First-principles data

* Ga3AlN3As (Cm): DFT-HSE06 formation energy -0.4 eV per atom